Simulation summary

Compound  Space group  Case  Functional  Remark  Result
fluorine substituting for oxygen in amorphous indium gallium zinc oxide (In:Ga:Zn = 3:1:2)  -  fourfold-coordinated O site, originally 1.85 Å from Ga, 2.02 and 2.05 Å from two Zn, 2.11 Å from In  DD-PBE0  a learned potential made the glass; not checked against measurements; one site in one model  energy of reaction of ½F2 with the oxygen vacancy of charge 0 to give a filled site of charge +1 (Fermi level at the bottom of the conduction band, negative if energetically favourable) -3.65 eV; energy of reaction of ½F2 with the oxygen vacancy of charge +2 to give a filled site of charge +1 (Fermi level at the bottom of the conduction band, negative if energetically favourable) -3.71 eV
hydrogen-passivated Si(100)-2×1 surface with a single H on every dimer atom  -  P atom (in Cl2P; bonded to 2 Cl, and to Si of the surface) of reacted PCl3 (split into Cl2P (on Si) and Cl (on Si)), adsorbate coverage of 0.85 per nm²  r2SCAN ΔSCF on r2SCAN+rVV10 geometries  not checked against measurements; other products may be lower  P 2p3/2 binding-energy shift excluding final-state relaxation, relative to P coordinated to 3 Cl in gaseous PCl3 -1.44 eV
CH3CH2CHC adsorbate on the Al/Ir-terminated IrAl(110) facet  -  -  rev-vdW-DF2  -  minimum adsorbate–surface C–Ir distance 2.07 Å; minimum adsorbate–surface C–Al distance 2.09 Å; length of the longest C-C bond within the adsorbed species 1.53 Å
TiN  Fm-3m  slip by 1/2[1-10] on (110), under 2% compressive biaxial strain in the plane  RPBE on r2SCAN geometries  not checked against measurements  γ_usf with in-plane atomic positions held fixed and relaxation along the plane normal 1292 mJ/m²
reaction of Si(OH)3–NHCH3 (model compound for SiCN) with HF and the H3O⁺ ion that cleaves the Si–N linkage in water  -  associative reaction path, 1 M etchant as a preformed complex, 3 added explicit waters  PBE0-D3(BJ)/SMD//B3LYP-D4  this method missed its lab check  Gibbs free energy of association of the separated reactants into the reactant complex at 25 °C -38.4 kJ mol⁻¹; Gibbs energy of activation for TS1 measured from the separated reactants (Si-F formation and H transfer, 25 °C) -15.5 kJ mol⁻¹; ΔG(INT) vs. separated reactants (adduct, 25 °C) -67.6 kJ mol⁻¹; relative Gibbs energy of TS2 (Si-N cleavage and H transfer, 25 °C, separated reactants = 0) -29.1 kJ mol⁻¹; G(product complex) − G(separated reactants) at 25 °C -120.9 kJ mol⁻¹
amorphous indium zinc oxide with an atomic In:Zn ratio of 1:5  -  O atom (bonded to 4 Zn; 3.00 Å from the defect) (the higher in shift of 2 such) at interstitial H (charge -1; as a hydroxyl; nearest metals Zn at 2.3 Å, Zn at 2.3 Å, In at 2.5 Å, Zn at 2.6 Å and Zn at 2.6 Å)  r²SCAN  not checked against measurements; a learned potential made the glass; it may ionize in a larger cell; metals trap two of the electrons, and in HSE06 such forms are almost never as stable as charge +1; includes a lasting rearrangement of the glass; without the cell's charged background, about 0.2 eV higher per unit of positive charge; with the core hole its sign may differ  initial-state O 1s core-level binding energy shift relative to the O average in the defect-free film -0.38 eV; initial-state chemical shift of the O 1s XPS binding energy from the same atom's defect-free value 0.02 eV
O vacancy in the vicinity of the a-InGaZnO4/a-SiO2 interface  -  4.3 Å into the amorphous InGaZnO4 from interface 2, site bonded to 4 Zn, EF at the VBM of amorphous InGaZnO4, vs. O2 molecules  r²SCAN  one site in one model; includes a wider rearrangement of the stack; not checked against measurements  defect formation energy in charge state 0 3.83 eV
Ag–Sn pair (neutral atoms, isolated)  -  lowest state found, E(AB) − E(A) − E(B)  scalar-relativistic MP2  not checked against measurements  interaction energy ΔE_int at 1.5 Å 28.61 eV; interaction energy ΔE_int at 1.6 Å 17.81 eV; interaction energy ΔE_int at 1.8 Å 6.030 eV; interaction energy ΔE_int at 2 Å 1.098 eV; interaction energy ΔE_int at 2.2 Å -0.878 eV; interaction energy ΔE_int at 2.4 Å -1.563 eV
gas-phase reaction ZnEt2 + NH3 → ZnEt(NH2) + C2H6  -  -  r2SCAN-D4//PBE0-D3(BJ)  not checked against measurements; the barrier from the reactants' complex may be much higher  ΔH‡ (298 K), one step, relative to separated reactants 91.0 kJ mol⁻¹
Al(CH3)3Cl adsorbed on Rh(111)  -  -  rev-vdW-DF2  this method missed its lab check; a pose with a barely broken bond is lower; some starts fell apart, so it may be short-lived  formation energy referenced to solid Al and gas-phase CH4, HCl and H2 -0.21 eV
bare Mo(110)  -  full inhibitor layer of imidazole (bound by imidazole → C3H3N2* + ½ H2), 1.54 nm² cell, 5.9 molecules per nm²  r2SCAN+rVV10  -  widest opening diameter with the most weakly bound molecule removed 2.3 Å; van der Waals surface coverage 0.97; largest opening diameter 0.9 Å; mean z_top of the molecules above the surface 4.9 Å
HfSiO4  I41/amd  P on O's site  HSE  -  nearest-neighbour distance dNN of P (neighbour: Si), charge 0 2.03 Å; off-center displacement of P (charge state 0) 0.13 Å; nearest-neighbour distance dNN of P (neighbour: Si), charge -1 1.99 Å; off-center displacement of P (charge state -1) 0.47 Å